First-principles data

With MS2, we obtain for In2SiS (space group I-42d, tetragonal) (remark: doubtful: it includes the strain energy of another functional's geometry) an E_f of -0.13 eV/atom. With PET-OMAD-S (machine-learned potential), we obtain for Al3AgP2Se2 (space group P-4m2, tetragonal) a bulk elastic modulus of 70 GPa. With DFT-HSE06, we obtain for Sn2ZnY (space group P4/nmm, tetragonal) a V/N of 23.2 Å^3/atom. With DFT (LDA), we obtain for CSbO3 (space group R-3m, rhombohedral) an E_f of -1.43 eV/atom. Calculations on Rb2InAlS4 (space group P2/m) with DFT-r2SCAN yield a mean bond length between the Al site and its 6 nearest neighbours of 2.510 Å. Calculations on HgAg2GeSe2Te2 (space group Fmm2, orthorhombic) ([100] axis strained by +3%, remaining dimensions unchanged) with DFT (LDA) yield an energy difference ΔE with respect to the unstrained lattice of 5.490 meV atom⁻¹ and a uniaxial stress (tension positive) of 2.056 GPa. Calculations on AuLaS2 (space group Pnnm, orthorhombic) with PET-OMat-S (machine-learned potential) yield a wavenumber of the lowest-lying optical phonon at the Brillouin zone centre (negative if imaginary) of 35.99 cm⁻¹. Calculations on CdRu2Y3 (space group P4/mmm, tetragonal) with DFT-PBEsol yield a C33 of 108.1 GPa, a C44 of 35.78 GPa, a direction-averaged ωp of 4.943 eV, a Drude plasma frequency for light polarized in the basal plane of 5.045 eV, a Drude plasma frequency for light polarized along c of 4.731 eV and an orientation-averaged ρλ product of 11.71 10⁻¹⁶ Ω m². With DFT (LDA), we obtain for Al2Mg2S3Te2 (space group P-3m1, trigonal) a wavenumber of the lowest-lying optical phonon at the Brillouin zone centre (negative if imaginary) of 33.06 cm⁻¹. With DFT-r2SCAN, we obtain for YBaSe2F (space group P4/mmm, tetragonal) an a of 5.588 Å, a unit-cell parameter c of 4.355 Å, a mass density of 4.923 g/cm^3, a mean distance to the closest neighbouring atom of 2.697 Å, a shortest Y–neighbor distance in the first coordination shell of 2.177 Å and a distance from yttrium to the furthest atom in its first coordination sphere of 2.177 Å. Calculations on ordered Mg0.4Cd0.4Zn0.2Te (space group Imm2, orthorhombic) with M06-SX yield a theoretical band gap of 2.31 eV. Calculations on AgRb4H5 (space group R-3m, rhombohedral) (in the Rb4KH5 lattice) with DFT-PBEsol yield a wavenumber of the lowest-lying optical phonon at the Brillouin zone centre (negative if imaginary) of -550.6 cm⁻¹, an orientationally averaged electronic relative permittivity εr,∞ of 4.952 and a n_avg (long-wavelength limit, mean over directions) of 2.225. With DFT-PBEsol, we obtain for FeTa5 (space group Cmmm, orthorhombic) a near-Fermi-level density of states (DOS, window half-width ≈ 0.2 eV) of 0.793 states/eV per atom, a Hill-averaged shear modulus GH of 76.91 GPa, a Young's modulus (Voigt–Reuss–Hill average) of 206.6 GPa, a VRH Poisson's ratio of 0.343, a polycrystalline longitudinal elastic wave velocity vl of 4.445 km/s and a transverse sound velocity vt of the polycrystalline aggregate of 2.173 km/s. With DFT-HSE06, we obtain for PbSrP (space group P4/nmm, tetragonal) a bulk elastic modulus of 41 GPa. Calculations on MoTiTe4 (space group Pmmn, orthorhombic) with DFT-r2SCAN yield a near-Fermi-level density of states (DOS, window half-width ≈ 0.4 eV) of 0.637 states/eV per atom. With PET-MAD-S 1.6 (machine-learned potential), we obtain for CuYBaSe3 (space group Cmcm, orthorhombic) a V/N of 26.0 Å^3/atom.